Calculated properties

NbAs (niobium monoarsenide) (I4$_{1}$md), +2.4% equibiaxial strain in (001) by CHGNet 0.3.0 (machine-learned potential) → lowest optical phonon at the zone centre (negative if imaginary) 83.34 cm⁻¹